Computed values

CdP2 (space group I4122) by r2SCAN+rVV10 => density 4.38 g/cm3, decomposition energy (negative if stable) 10 meV/atom, cohesive energy E_c 2.97 eV atom⁻¹; vs experiment: CdP2 (α, Pna21): density 4.19 g/cm³ (single crystal, directly measured density)